compound, symmetry, functional, remark, energy of mixing from CaYIr4 and CaYRh4 in the F-43m structure [meV/atom]
RhIr3YCa, R3m, WC, doubtful: it includes the strain energy of another functional's geometry, -8.295